Crystal & Case & Method & Lattice constant a [Å] & Cell length c [Å] & Mean dopant-site bond length (CN = 8) [Å] & Relative change in mean atomic volume [%] \\
\hline
shandite-type Co$_{3}$Sn$_{2}$S$_{2}$ & In incorporated on the Sn sublattice (In$_{Sn}$) (8-fold site), 1 in 8 & PBEsol & 5.290 & 12.99 & 2.714 & 0.085 \\